Q: What does LAK on r2SCAN geometries give for an O atom (bonded to 2 Ga and 1 Zn; 2.79 Å from the defect) at interstitial H (charge +1; as a hydroxyl; nearest metals Ga at 2.5 Å, Ga at 2.5 Å, Ga at 2.8 Å, Zn at 3.1 Å and Zn at 3.3 Å) in a-GaZnO (Ga:Zn = 5:1) (remark: such values missed their lab check; a learned potential made the glass)?
A: The quadrupole coupling C_Q of ¹⁷O is 4.98 MHz.

Q: What does HSE06 on r2SCAN geometries give for an O atom (bonded to 1 In, 1 Ga and 1 Zn; 3.58 Å from the defect) at interstitial H (charge -1; as a hydroxyl; nearest metals Ga at 2.5 Å, Zn at 2.5 Å, Ga at 2.5 Å, Ga at 2.5 Å and Ga at 2.7 Å) in a-In–Ga–Zn–O with cation ratio In:Ga:Zn = 1:4:1 (remark: such values missed their lab check; a learned potential made the glass; metals trap two of the electrons, and in HSE06 such forms are almost never as stable as charge +1; includes a lasting rearrangement of the glass)?
A: The quadrupole coupling C_Q of ¹⁷O is 5.75 MHz.

Q: What does DFT-r2SCAN give for an O atom (bonded to 3 Ga at 1.80 to 2.04 Å) in a-GaZnO (Ga:Zn = 2:1) (quenched sample no. 6, free of defects) (remark: such values missed their lab check; a learned potential made the glass)?
A: The quadrupole coupling C_Q of ¹⁷O is 5.88 MHz and the field-gradient asymmetry η is 0.38.